Simulation summary

formula	system	theory	remark	result
O/Au(111) with 4.6 O atoms nm⁻² adsorbed on the originally clean surface	surface area of 0.87 nm² per cell	r²SCAN+rVV10	a rebuilt layer, which a real surface needn't reach; from a provisional projection	ICOHP_avg,before of retained Au–Au back bonds for surface Au that ends up bonded to 1 added O -0.68 eV; bond-averaged ICOHP for intact back bonds from surface Au with 1 added O to neighboring Au, after modification -0.64 eV
magnesium monoxide	lithium dopant on a magnesium site, charge +1, spin 1, about Cs symmetry, nucleus: O with 5 Mg at 2.12 to 2.23 Å and 1 Li at 2.31 Å, with the most spin, mean of 2 alike	DFT-HSE06	HSE06, which gave the structure, may spread the hole too far	p contribution to the site's PAW-sphere spin magnetisation 0.518 electrons
non-crystalline SiC hydrogenated to 42 at.% H (cell formula Si40C44H60)	reaction Si-H + HBr → Si-Br + H2 of one molecule with one Si-H bond, at a representative 1.48 Å bond, Si site with 1 H, 1 C and 2 Si, departing H bonded to 1 Si	transition-state theory on r²SCAN+rVV10	not checked against measurements; the glass is a bond-switching model; other bonds change too; the highest of 2 saddles; includes a lasting rearrangement of the glass; a higher saddle may lie on the way; no tunnelling or back reaction	log10 of the rate in s⁻¹, normalized per bond, at the equilibrium gas loading for 1 bar and 400 °C -8.2; log10 of the rate in s⁻¹, normalized per bond, at the equilibrium gas loading for 1 bar and 900 °C -2.2
amorphous SiO2 with 4.1 OH/nm²	band of the N-C stretch of CH2 bonded to C and N (mixed with the N-C stretch of CH3 bonded to N; C-C stretch of CH3 bonded to C; the 2nd highest in wavenumber of 3 such; one mode per cell) at the reacting site before the step O-H* + O-Hf(NEtMe)3* → (O)2Hf(NEtMe)2* + HNEtMe (earlier: Hf(NEtMe)4 binds at O-H and loses NEtMe as HNEtMe), in-plane cell area of 1.5 nm²	rev-vdW-DF2	such values missed their lab check in r2SCAN+rVV10; one small patch, and a learned potential made the glass	ν̃_harm 1101 cm⁻¹
clean (111) surface of rhodium	Cr atom (in C4CrO4; bonded to 4 C, and to 3 Rh of the surface) of reacted Cr(CO)6 (split into C4CrO4 (on Rh) and 2 × CO (on Rh)), coverage 1.01 × 10¹⁴ cm⁻²	r²SCAN on r²SCAN+rVV10 geometries	other products may be lower	net Bader charge of the chromium atom in the ground state 1.20 e; net Bader charge of the core-ionized chromium atom, core-hole charge included 0.89 e; ΔN_Bader of the adsorbate (core-hole state minus ground state, overestimates charge transfer) 1.09
bare RuO2(110)	ordered monolayer of the alcohol C4H10O (R-OH → RO* + H*, R = butyl, H* on a surface anion)	r²SCAN+rVV10 on rev-vdW-DF2 geometries	not checked against measurements; r2SCAN+rVV10's magnetism here may be an artefact; a small difference, which magnifies errors; at one density or more, protons moved, so the layer isn't quite the equation's product; at one density or more, without spin, though the layer may be magnetic	incremental reaction energy per added molecule (3.40 → 5.10 nm⁻², negative if exothermic) -1.5 eV
a shorted capacitor of wurtzite AlN (0001) between Pt(111) electrodes	8 cation planes thick, fcc Pt strained to fit the film, single domain, with 1/3 O added for each outermost cation at its top interface	PBEsol on r²SCAN+rVV10 geometries	not checked against measurements; an electrode reconstructed; an interface reacted; such voltages were far off in lab checks, mostly with the wrong sign	top-minus-bottom electron barrier asymmetry at D = 0, expressed as a voltage -0.68 V
aq. reaction producing SiF4 + Si(NH2)4 from HF + Si(NH2)3(NHSiF3)	solutes in molecular (undissociated) form, 1 M in pure water, implicit solvation only	ωB97M-V/C-PCM//B3LYP-D4	checked against only a few measurements	ΔrG(25 °C) -34.6 kJ mol⁻¹